{"formula": "Ni2PdCu6", "sg": "P-6m2", "xc": "DFT (r2SCAN)", "average Bader volume of Ni [Å^3]": 11.5, "average Bader volume of Pd [Å^3]": 14.0, "average Bader volume of Cu [Å^3]": 11.6}
{"formula": "CsFePuS3", "sg": "P2_1/m, #11", "xc": "r²SCAN+rVV10", "average Bader volume of Cs [Å^3]": 36.8, "average Bader volume of Fe [Å^3]": 12.7, "average Bader volume of Pu [Å^3]": 20.0, "average Bader volume of S [Å^3]": 31.2}
{"formula": "Y4Ni10Ga21", "sg": "C2/m", "xc": "DFT (r2SCAN)", "average Bader volume of Y [Å^3]": 14.5, "average Bader volume of Ni [Å^3]": 14.4, "average Bader volume of Ga [Å^3]": 15.6}
{"formula": "Na3Ca4(PO4)3(TeO3)", "sg": "P6_3, #173", "xc": "DFT (r2SCAN)", "average Bader volume of Na [Å^3]": 8.5, "average Bader volume of Ca [Å^3]": 12.0, "average Bader volume of P [Å^3]": 2.8, "average Bader volume of Te [Å^3]": 19.0, "average Bader volume of O [Å^3]": 16.1}
{"formula": "BaPd4SnP2", "sg": "P4/mmm, #123", "xc": "DFT (r2SCAN)", "average Bader volume of Ba [Å^3]": 26.5, "average Bader volume of Pd [Å^3]": 19.1, "average Bader volume of Sn [Å^3]": 18.7, "average Bader volume of P [Å^3]": 21.1}
{"formula": "ScMo", "sg": "P4/nmm, #129", "xc": "DFT (r2SCAN)", "average Bader volume of Sc [Å^3]": 14.5, "average Bader volume of Mo [Å^3]": 24.6}
{"formula": "Ba4BiO6", "sg": "R-3c, #167", "xc": "DFT (r2SCAN)", "average Bader volume of Ba [Å^3]": 24.7, "average Bader volume of Bi [Å^3]": 15.0, "average Bader volume of O [Å^3]": 16.1}
{"formula": "Ni14AlSb", "sg": "P4/mmm, #123", "xc": "DFT (r2SCAN)", "average Bader volume of Ni [Å^3]": 11.3, "average Bader volume of Al [Å^3]": 5.6, "average Bader volume of Sb [Å^3]": 15.3}
{"formula": "MgCoGa2", "sg": "P2_1/c, #14", "xc": "DFT (r2SCAN)", "average Bader volume of Mg [Å^3]": 6.0, "average Bader volume of Co [Å^3]": 17.4, "average Bader volume of Ga [Å^3]": 18.0}
{"formula": "Sc2Ir3PtSi4", "sg": "P-4m2, #115", "xc": "DFT (r2SCAN)", "average Bader volume of Sc [Å^3]": 11.2, "average Bader volume of Ir [Å^3]": 25.1, "average Bader volume of Pt [Å^3]": 21.3, "average Bader volume of Si [Å^3]": 9.9}
{"formula": "C18H20Li2O12", "sg": "P-1", "xc": "r²SCAN+rVV10", "average Bader volume of Li [Å^3]": 3.0, "average Bader volume of H [Å^3]": 4.6, "average Bader volume of C [Å^3]": 8.6, "average Bader volume of O [Å^3]": 17.3}
{"formula": "Mn2PdZn9", "sg": "C2/m, #12", "xc": "DFT (r2SCAN)", "average Bader volume of Mn [Å^3]": 12.8, "average Bader volume of Pd [Å^3]": 18.0, "average Bader volume of Zn [Å^3]": 13.9}